With r²SCAN, we obtain for Sc4Rh2CuIn [R-3m] a shortest Sc–Cu bond length of 2.71 angstrom, a shortest Sc–Rh bond length of 2.77 angstrom and a shortest Sc–In bond length of 2.92 angstrom. With r²SCAN, we obtain for rhombohedral Hf3Ru4Al [R-3m, #166] a shortest Hf–Ru bond length of 2.65 angstrom and a shortest Ru–Al bond length of 2.73 angstrom. With r²SCAN, we obtain for monoclinic Sc5Ge4 [C2/m, #12] a shortest Ge–Ge bond length of 2.60 angstrom and a shortest Sc–Ge bond length of 2.68 angstrom. With r2SCAN+U, we obtain for La2ZnCoO6 [R-3] a shortest Co–O bond length of 1.88 angstrom, a shortest Zn–O bond length of 2.04 angstrom and a shortest La–O bond length of 2.44 angstrom. Calculations on rhombohedral AgAsP2Se6 [R-3, #148] with r2SCAN+rVV10 yield a shortest P–Se bond length of 2.20 angstrom, a shortest As–Se bond length of 2.72 angstrom and a shortest Ag–Se bond length of 2.84 angstrom. Calculations on monoclinic Ba8Ni2Cu [C2/m, #12] with r²SCAN yield a shortest Ba–Ni bond length of 2.99 angstrom and a shortest Ba–Cu bond length of 3.13 angstrom. With r²SCAN, we obtain for monoclinic RbNdBeF6 [P21/m, #11] a shortest Be–F bond length of 1.54 angstrom, a shortest Nd–F bond length of 2.35 angstrom and a shortest Rb–F bond length of 2.86 angstrom. Calculations on tetragonal La4Pd3Sb8 [P-4m2, #115] with r2SCAN+rVV10 yield a shortest Pd–Sb bond length of 2.61 angstrom, a shortest Sb–Sb bond length of 3.17 angstrom, a shortest La–Pd bond length of 3.26 angstrom and a shortest La–Sb bond length of 3.34 angstrom. Calculations on rhombohedral Cs2KNpF6 [R-3m, #166] with r²SCAN yield a shortest Np–F bond length of 2.30 angstrom, a shortest K–F bond length of 2.55 angstrom and a shortest Cs–F bond length of 3.15 angstrom. Calculations on SrCaAgIn [F-43m] with r²SCAN yield a shortest Ca–Ag bond length of 3.36 angstrom, a shortest Sr–Ag bond length of 3.36 angstrom and a shortest Sr–In bond length of 3.36 angstrom. With r2SCAN+rVV10, we obtain for orthorhombic Ga3AlBr6 [Cmc21, #36] a shortest Al–Br bond length of 2.29 angstrom and a shortest Ga–Br bond length of 2.74 angstrom. Calculations on ZrTiAs2 [P-6m2] with r²SCAN yield a shortest Ti–As bond length of 2.54 angstrom and a shortest Zr–As bond length of 2.68 angstrom. With r2SCAN+rVV10, we obtain for Tl4ScCl7 [C2/m] a shortest Sc–Cl bond length of 2.46 angstrom and a shortest Tl–Cl bond length of 2.84 angstrom. Calculations on tetragonal Ni5ZnSb [P4/mmm, #123] with r²SCAN yield a shortest Ni–Ni bond length of 2.48 angstrom, a shortest Ni–Zn bond length of 2.48 angstrom and a shortest Ni–Sb bond length of 2.55 angstrom. Calculations on Cu2Ge3O8 [C2/m] with r2SCAN+U yield a shortest Ge–O bond length of 1.83 angstrom and a shortest Cu–O bond length of 2.00 angstrom. With r²SCAN, we obtain for LaMgPd2Ga [I-4m2] a shortest Mg–Pd bond length of 2.62 angstrom, a shortest Pd–Ga bond length of 2.62 angstrom and a shortest La–Pd bond length of 3.24 angstrom. Calculations on monoclinic Ni2IrZn [Cm, #8] with r²SCAN yield a shortest Ni–Ir bond length of 2.52 angstrom and a shortest Ni–Zn bond length of 2.53 angstrom. With r²SCAN, we obtain for monoclinic Li2Ca2IrO6 [C2/m, #12] a shortest Ir–O bond length of 1.94 angstrom, a shortest Li–O bond length of 1.99 angstrom and a shortest Ca–O bond length of 2.32 angstrom. With r²SCAN, we obtain for Ba3Y2TcO9 [P-3m1] a shortest Tc–O bond length of 1.92 angstrom, a shortest Y–O bond length of 2.15 angstrom and a shortest Ba–O bond length of 2.90 angstrom. Calculations on orthorhombic RbCuThTe3 [Cmcm, #63] with r2SCAN+rVV10 yield a shortest Cu–Te bond length of 2.64 angstrom, a shortest Th–Te bond length of 3.09 angstrom and a shortest Rb–Te bond length of 3.61 angstrom. Calculations on hexagonal Ca2Ni3Zn [P63/mmc, #194] with r²SCAN yield a shortest Ni–Zn bond length of 2.54 angstrom and a shortest Ca–Ni bond length of 2.99 angstrom. With r2SCAN+rVV10, we obtain for orthorhombic KBi4S6 [Cmcm, #63] a shortest Bi–S bond length of 2.59 angstrom and a shortest K–S bond length of 3.09 angstrom. With r²SCAN, we obtain for orthorhombic Ag5SbS4Br2 [Amm2, #38] a shortest Sb–S bond length of 2.37 angstrom, a shortest Ag–S bond length of 2.52 angstrom and a shortest Ag–Br bond length of 2.75 angstrom. Calculations on trigonal CsLuNb6Cl18 [P-31c, #163] with r²SCAN yield a shortest Nb–Cl bond length of 2.45 angstrom, a shortest Lu–Cl bond length of 2.61 angstrom and a shortest Cs–Cl bond length of 3.85 angstrom. Calculations on SrPdSb [I41md] with r2SCAN+rVV10 yield a shortest Pd–Sb bond length of 2.62 angstrom and a shortest Sr–Pd bond length of 3.44 angstrom. With r2SCAN+rVV10, we obtain for trigonal Y2CuSiI2 [P3m1, #156] a shortest Cu–Si bond length of 2.36 angstrom, a shortest Y–Cu bond length of 2.94 angstrom, a shortest Y–Si bond length of 2.96 angstrom and a shortest Y–I bond length of 3.12 angstrom. With r²SCAN, we obtain for orthorhombic Hf2Cr4Ge5 [Ibam, #72] a shortest Cr–Ge bond length of 2.48 angstrom and a shortest Hf–Ge bond length of 2.69 angstrom. With r²SCAN, we obtain for FeTh8S17 [C2/m] a shortest Fe–S bond length of 2.40 angstrom and a shortest Th–S bond length of 2.80 angstrom. With r²SCAN, we obtain for Ca3Au3In [C2/m] a shortest Au–In bond length of 2.72 angstrom, a shortest Au–Au bond length of 2.78 angstrom and a shortest Ca–Au bond length of 3.07 angstrom. Calculations on KZnPdCl6 [C2] with r2SCAN+rVV10 yield a shortest Pd–Cl bond length of 2.33 angstrom, a shortest Zn–Cl bond length of 2.36 angstrom and a shortest K–Cl bond length of 3.07 angstrom. Calculations on tetragonal Y2Pd3CuGe4 [P-4m2, #115] with r²SCAN yield a shortest Pd–Ge bond length of 2.43 angstrom, a shortest Cu–Ge bond length of 2.49 angstrom and a shortest Y–Ge bond length of 3.15 angstrom. Calculations on monoclinic Mg2ScTaN4 [P2/m, #10] with r²SCAN yield a shortest Ta–N bond length of 2.09 angstrom, a shortest Sc–N bond length of 2.19 angstrom and a shortest Mg–N bond length of 2.20 angstrom.